When a C_Si-K_i pair in alpha-quartz SiO2 (space group P3221) (charge +1, C1 symmetry) is calculated with PBEsol at r2SCAN's lattice (remark: may depend on the cell's size and k-points), the average distance between the defect C atom and 2 neighboring O atoms is 1.363 Å.

We ran PBE0-D3(BJ)/SMD//B3LYP-D4 on the attack of OH⁻ on Si(OH)3-CH2SiH3 (a cluster representing SiC or SiCO) with Si–C cleavage in water (6 further explicit waters, etchant at 1 mol/L, associative path) (remark: this method missed its lab check; the change with temperature is unreliable; B3LYP-D4 and ωB97M-V disagree, so the saddle may be misplaced) and found that its log10 of the per-bond transition state theory rate in s⁻¹ at 80 °C in 1 M etchant is -4.5.

We ran a collision-limit estimate on r2SCAN-D4//PBE0-D3(BJ) on the gas-phase reaction [Zn(OMe)2]2 → 2 Zn(OMe)2 (remark: not checked against measurements) and found that its log10 k_∞ (s⁻¹), upper bound, 200 °C is 0.2, its log10 k_∞ (s⁻¹), upper bound, 300 °C is 3.4 and its log10 k_∞ (s⁻¹), upper bound, 400 °C is 5.6.

When the reaction [C4H7O]* + RuCp2 → C5H5* + [C4H7O]Ru(C5H5)* (RuCp2 = bis(cyclopentadienyl)ruthenium) at a full inhibitor layer of butanal (bound by butanal → C4H7O* + ½ H2; 5.6 per nm²) on TiN(100) (clean surface) (1.78 nm² cell, gas at 10 Pa) is calculated with transition-state theory on optB88-vdW//r2SCAN+rVV10 (remark: not checked against measurements; from a constrained structure, not a true saddle; the final products' energy is unknown; with estimated vibrations), the log10(r_net / s⁻¹) per site at 150 °C, competing reactions neglected is -58.4, the log10(r_net / s⁻¹) per site at 250 °C, competing reactions neglected is -47.2 and the log10(r_net / s⁻¹) per site at 350 °C, competing reactions neglected is -39.6.